Computed values

Within DFT-r2SCAN, BaSbTe$_4$Zn (P2/c, no. 13) is found to have a formation energy of -0.77 eV per atom.

CoGa$_2$Te$_6$V (P6$_3$/mmc, no. 194) was studied in r2SCAN+rVV10, where its formation energy equals -0.29 eV per atom.